DFT results

## monoclinic ordered Ga0.75Al0.25P0.75Sb0.25 (No. 8)
SCAN results
cell volume per atom: 22.2 Å3/atom

## CuAg3I4 (P-43m)
DFT-r2SCAN results
electron effective mass m*: 0.19 mₑ

## trigonal Ca1 La3 Sn2 (No. 164)
DFT-PBE results
density: 5.979 g/cm³
mean distance to the closest neighbouring atom: 3.338 angstrom
a-axis length: 5.626 angstrom
unit-cell parameter c: 7.034 angstrom
mean separation ⟨d⟩ between lanthanum and its 11 closest neighbors: 3.576 angstrom
mean separation ⟨d⟩ between calcium and its 11 closest neighbors: 3.665 angstrom

## β-InSe (P63/mmc)
r2SCAN+rVV10 results
cell volume per atom: 29.7 Å3/atom

## rhombohedral C2 Mo1 Si1 (No. 160), point defect In_Si, 1 in 7
DFT-r2SCAN results
density of states within about 0.4 eV of the Fermi energy: 0.400 states/eV per atom

## hexagonal ordered W0.5Mo0.5Te2 (No. 187), neutral point defect W_i, 24-atom cell, from the pure elements
revTPSS results
remark: doubtful: it includes the strain energy of another functional's geometry
defect formation enthalpy ΔH_f: 2.63 eV

## tetragonal C1 Hf2 N7 Ti6 (No. 139), neutral point defect V_N (site 2 of 3), 32-atom cell, from the pure elements
DFT-PBEsol results
defect formation enthalpy ΔH_f: 2.89 eV

## tetragonal ordered AlP0.4As0.6 (No. 119), (100) surface, 7.9 Å film
DFT-PBEsol results
surface energy per unit area: 0.86 J/m²

## trigonal H2 O2 Zn1 (No. 164), nanosheet, 3 layers
PBE+D3(BJ) results
VBM depth below vacuum: 3.85 eV

## trigonal ordered CdSe0.5Te0.5 (No. 156)
DFT-r2SCAN results
theoretical energy gap: 0.65 eV

## monoclinic O5 S3 W4 (No. 8), nanosheet, 2 layers
PBE+D3(BJ) results
remark: doubtful
VBM depth below vacuum: 4.74 eV

## trigonal S1 Se1 Sn1 (No. 164), point defect Ta_Sn, 12.5% Ta
r2SCAN+rVV10 results
remark: doubtful: the moment doesn't fit the electron count, so bands are partly filled on this k-mesh
M_tot per cell: 0.561 μ_B
max. atomic spin moment m_s: 0.182 μ_B

## cubic Mn1 Zn1 (No. 221), (110) surface, 17.0 Å film
DFT-PBE results
remark: not the ground state
surface energy per unit area: 1.56 J/m²

## rhombohedral Mg1 O3 Si1 (No. 161)
DFT-r2SCAN results
a-axis length: 4.825 angstrom
unit-cell parameter c: 12.43 angstrom
density: 3.991 g/cm³
mean distance to the closest neighbouring atom: 1.804 angstrom
shortest interatomic distance: 1.756 angstrom
measured: Mg1 O3 Si1 (phase not stated): density 3.16 g/cm³

## Ni2AlSb (Pmm2)
DFT-PBE results
density of states within about 0.2 eV of the Fermi energy: 0.413 states/eV per atom
average band velocity magnitude at E_F: 4.917 10⁵ m/s

## ScZn2 (I41/amd)
PET-OMat-S (machine-learned potential) results
stiffness matrix element C44: 32.53 GPa

## trigonal Ba1 O9 Sn3 Sr2 (No. 164)
MACE-MPA-0 (machine-learned potential) results
shear modulus (VRH average): 80.03 GPa
aggregate Young's modulus Y (VRH): 200.9 GPa
stiffness matrix element C11: 242.6 GPa
stiffness matrix element C12: 85.43 GPa
stiffness matrix element C13: 83.14 GPa
stiffness matrix element C33: 240.9 GPa

## tetragonal Ca2 Cl1 Fe1 O3 (No. 129), nanosheet, 2 layers
PBE+D3(BJ) results
density of states within about 0.2 eV of the Fermi energy: 0.363 states/eV per atom
spin polarization ratio near the Fermi energy: -71.30 %
max. atomic spin moment m_s: 3.434 μ_B

## cubic ordered Al0.75In0.25N (No. 221)
DFT-PBE results
remark: doubtful: it includes the strain energy of another functional's geometry
mixing energy relative to AlN and InN in the Fm-3m structure: 261.0 meV/atom

## rhombohedral C1 Hf2 N3 Ti2 (No. 166), (11-20) surface, 7.8 Å film
PET-MAD-S 1.6 (machine-learned potential) results
surface energy per unit area: 3.20 J/m²

## ordered Hf0.5Zr0.5STe0.25Se0.75, nanosheet
SevenNet-0 (machine-learned potential) results
formation energy: -1.38 eV per atom

## rhombohedral Al6 Zn1 (No. 166), point defect Si_Al (site 1 of 3), 1 in 24
DFT (LDA) results
remark: doubtful: it includes the strain energy of another functional's geometry
ΔE_sub: 0.50 eV

## cubic Hf1 N4 Sc3 (No. 221), point defect O_N (next to 2 Hf and 4 Sc), 1 in 16
DFT (LDA) results
density of states within about 0.4 eV of the Fermi energy: 0.158 states/eV per atom

## Hf1 S2 Te1, point defect Cl_Te in a sheet, 12.5% Cl
DFT-r2SCAN results
remark: doubtful
electron work function: 5.21 eV

## monoclinic Co1 Ni1 Si2 (No. 4), (001) surface, 17.9 Å film
optB86b-vdW results
remark: doubtful: it includes the strain energy of another functional's geometry
surface energy per unit area: 1.57 J/m²

## tetragonal Fe2 Ni1 O3 (No. 139), (001) surface, 19.5 Å film
DFT-PBE results
remark: doubtful
magnetization M: 1.46 μB per atom

## orthorhombic ordered Ge0.5Si0.5O2 (No. 20), point defect F_O (site 2 of 2), 1 in 16
DFT-PBE results
M_tot per cell: 1 μ_B
max. atomic spin moment m_s: 0.359 μ_B

## CaMg2Sb2 (P-3m1), (10-11) surface, 14.2 Å film
DFT-PBE results
theoretical min. direct gap: 1.118 eV

## tetragonal S8 V1 Zr1 (No. 89)
TPSS results
density of states within about 0.4 eV of the Fermi energy: 0.287 states/eV per atom

## spinel ZnIn2O4
DFT-r2SCAN results
remark: doubtful: two programs disagree under PBEsol
harmonic mean of the directional hole effective masses: 1.669 mₑ

## rhombohedral Li2 Pd4 Sn1 Zn1 (No. 166), neutral point defect Sn_Zn, 32-atom cell
SCAN results
density of states within about 0.4 eV of the Fermi energy: 0.373 states/eV per atom

## triclinic Al1 Ga6 O12 Sc1 (No. 1)
DFT-PBE results
a-axis length: 6.210 angstrom
lattice parameter b: 6.387 angstrom
unit-cell parameter c: 6.705 angstrom